Simulation summary

monoclinic Ta$_{3}$Th$_{2}$Si$_{4}$ (P2$_{1}$/c) by r2SCAN → B$_{0}$ 157 GPa